r²SCAN predicts that IrCoNi₄Al₆ in I4mm has a bulk modulus B0 of 190 GPa.